SrZnSi in P-6m2, No. 187 was studied in PBEsol, where its C13 equals 22.58 GPa, its C33 equals 87.47 GPa, its C44 equals 32.84 GPa, its Poisson's ratio from the Hill-averaged bulk and shear moduli equals 0.209, its vL (polycrystal) equals 5.018 km/s and its transverse sound velocity vt of the polycrystalline aggregate equals 3.044 km/s.

YAlCl6 in C2, No. 5 (ε_biax = +2% in the (001) plane) was studied in r2SCAN+D3(BJ), where its mean atomic volume equals 26.6 Å³/atom.

Within HSE06, Ba6MoWO12 in R-3, No. 148 (ε_biax = +2% in the (10-10) plane) is found to have a calculated smallest direct gap of 3.984 eV, an E_strain of 5.823 meV per atom and an avg. in-plane stress (+ = tension) of 2.458 GPa.

Within PBEsol, SrCaNi4F12 in C2/m, No. 12 is found to have a mean atomic volume of 13.1 Å³/atom.